{"compound": "ordered Hg0.25Cd0.75Se", "space_group": "P-43m", "method": "derived from AMSET without the carriers' screening of phonons (r2SCAN's bands fitted to HSE06's, with spin-orbit coupling), and from the phonons' Boltzmann equation (r2SCAN+rVV10)", "peak n-type ZT at 600 K with the lattice thermal conductivity scaled from 300 K": 0.321}
{"compound": "brookite TiO2", "method": "DFT (r2SCAN)", "net magnetic moment μ [μB per atom]": 0.00}
{"compound": "Ba5Sb2O2", "space_group": "Ima2", "method": "r2SCAN+rVV10", "ρ [g cm⁻³]": 5.13, "energy relative to competing phases [meV per atom]": 38, "E_coh per atom [eV/atom]": 4.49}
{"compound": "Hg2TlCsS4(031)", "space_group": "I222", "method": "DFT (r2SCAN)", "surface energy σ [J/m²]": 0.20}
{"compound": "Li2NiTi4O20P4", "space_group": "P-1", "method": "r2SCAN+U", "formation energy [eV/atom]": -2.79}
{"compound": "Ca2Nb2O7", "space_group": "P-1", "system": "temperature: 300", "method": "Boltzmann equation in the hybrid HSE06", "direction-averaged lattice thermal conductivity κ_lat at 300 K from the HSE06 phonon BTE [W m-1 K-1]": 2.50, "min. principal κ_L (300 K, BTE, HSE06) [W m-1 K-1]": 1.97, "ratio of κ_L along the most conductive direction to that along the least conductive at 300 K (Boltzmann transport, HSE06)": 1.74, "mean relative phonon linewidth at 300 K (BTE, HSE06) [%]": 3.59, "coherence fraction κ_C/κ_L at 300 K (HSE06, BTE) [%]": 23.18}
{"compound": "MgAg2SiSeS3", "space_group": "Cm", "system": "temperature: 300", "method": "Boltzmann equation in the hybrid HSE06", "direction-averaged lattice thermal conductivity κ_lat at 300 K from the HSE06 phonon BTE [W m-1 K-1]": 1.28, "min. principal κ_L (300 K, BTE, HSE06) [W m-1 K-1]": 1.08, "ratio of κ_L along the most conductive direction to that along the least conductive at 300 K (Boltzmann transport, HSE06)": 1.43, "mean relative phonon linewidth at 300 K (BTE, HSE06) [%]": 4.24, "coherence fraction κ_C/κ_L at 300 K (HSE06, BTE) [%]": 11.96}
{"compound": "GaSrAsO", "space_group": "P63mc", "system": "temperature: 300", "method": "Boltzmann equation in the hybrid HSE06", "direction-averaged lattice thermal conductivity κ_lat at 300 K from the HSE06 phonon BTE [W m-1 K-1]": 8.26, "min. principal κ_L (300 K, BTE, HSE06) [W m-1 K-1]": 4.51, "ratio of κ_L along the most conductive direction to that along the least conductive at 300 K (Boltzmann transport, HSE06)": 2.24, "mean relative phonon linewidth at 300 K (BTE, HSE06) [%]": 1.00, "coherence fraction κ_C/κ_L at 300 K (HSE06, BTE) [%]": 0.75}